First-principles data

O6 Sb1 Sn1 Y1 in P-31m, trigonal by DFT (PBEsol) → orientationally averaged effective hole mass (harmonic average) 4.313 m_e
titanium molybdenum nitride (TiMo3N4) in P3m1, trigonal by SevenNet-l3i5 (machine-learned potential) → formation energy -0.72 eV/atom
palladium bismuth arsenide (Pd4BiAs3) in Imm2, orthorhombic by r2SCAN meta-GGA → formation energy -0.32 eV/atom
MgHfRh4Zn2 in P4/mmm by DFT (PBEsol) → density of states within about 0.4 eV of the Fermi energy 0.412 states/eV per atom
sodium gallium oxide (NaGaO2), (010) film, approximately 7 Å thick, with Cu on the outermost Na sites by HISS → ionisation energy 7.27 eV
ordered AlP0.5As0.5 in P-4m2, tetragonal by HSE06 hybrid DFT → computed widest band gap in the vicinity of the Fermi level 1.925 eV, computed energy separation between the highest filled and lowest empty states 1.925 eV
magnesium sulfide (MgS) in P42/mnm, tetragonal by r2SCAN meta-GGA → elastic stiffness coefficient c44 18.16 GPa, ν_VRH 0.377
lithium aluminum gallium oxide (Li3AlGa2O6) in Cm, monoclinic, (010) face, thickness t = 4.6 Å by HSE06 hybrid DFT → EA 3.25 eV
CoSnF6 in R-3, (10-10) surface, 4.5 Å film by WC → net spin moment 0.38 μ_B/atom
intermetallic V5Pd7 in C2/m, monoclinic, (100) face, thickness t = 8.1 Å by HSE06 hybrid DFT (remark: doubtful: the cells may be in different spin or electronic states, so their differences needn't come from the stated change) → work function φ 4.37 eV
ruthenium aluminum silicide (Ru2AlSi) in P4/mmm, tetragonal, (110) face, thickness t = 6.2 Å by r2SCAN meta-GGA → computed Eg 0.00 eV
Fe2Co3Ga in P-3m1, (10-10) surface, 3.4 Å film by PBEsol+DMFT → maximum long-time d-shell magnetic moment in the paramagnetic phase 2.736 μ_B, largest unscreened (instantaneous) d-shell local moment 2.894 μ_B
HfZr3S6 in C2/m by r²SCAN+SOC → density of states within about 0.4 eV of the Fermi energy 0.396 states/eV per atom
Cs2BrClF2 in I4mm, neutral Cs vacancy (site 1 of 2), 30-atom cell by DFT (PBEsol) → M_tot per cell 1 μ_B, largest local spin magnetic moment μ_spin 0.075 μ_B
Ac1 Br2 I1 in Cmcm, orthorhombic, (110) face, thickness t = 8.9 Å by r2SCAN meta-GGA → computed Eg^dir 3.591 eV
MgHOF in Pnma, N substituting for O, 1 in 8 by DFT-LDA (remark: doubtful: it includes the strain energy of another functional's geometry) → substitution energy E_sub 5.48 eV
intermetallic NiAu in P4/nmm, tetragonal, (100) face, thickness t = 11.3 Å by HSE06 hybrid DFT (remark: doubtful: the cells may be in different spin or electronic states, so their differences needn't come from the stated change) → net spin moment 0.45 μ_B/atom
Br1 Cs1 F2 Sn1 in Cm, monoclinic, (010) face, thickness t = 7.1 Å by r2SCAN meta-GGA (remark: doubtful: it includes the strain energy of another functional's geometry) → surface formation energy 0.11 J m⁻²
intermetallic Nb2CoRh in C2/m, monoclinic by mBEEF → density of states within about 0.4 eV of the Fermi energy 0.970 states/eV per atom
ordered Si0.5Ge0.25Sn0.25 in Ama2, orthorhombic, (100) face, 8.0 Å layer with hydrogen surface passivation by DFT (PBEsol) → ionisation energy 4.58 eV
hafnium niobium molybdenum carbide (HfNb2MoC4) in C2/m, monoclinic by DFT (PBEsol) → formation energy -0.56 eV/atom
Ta4Nb2TiC7 in Cm, neutral Ta-on-Nb antisite (site 2 of 2), 42-atom cell by r2SCAN meta-GGA → mean outward relaxation of the nearest neighbours around the defect -0.019 Å, maximum host-atom displacement 0.025 Å
ordered Ge0.8Si0.2 in Cm, monoclinic, substitutional P impurity at the Si site (site 2 of 2), substituted fraction x = 1/6 by r²SCAN+SOC (remark: doubtful: it includes the strain energy of another functional's geometry) → substitution energy E_sub 0.68 eV
intermetallic BaCaBi in P4/nmm, tetragonal by HSE06 hybrid DFT → elastic stiffness coefficient c33 28.51 GPa, elastic stiffness coefficient c44 6.42 GPa, ν_VRH 0.283, isotropic aggregate VP 2.600 km/s, transverse sound velocity vt of the polycrystalline aggregate 1.431 km/s, Debye temperature (elastic) 138.9 K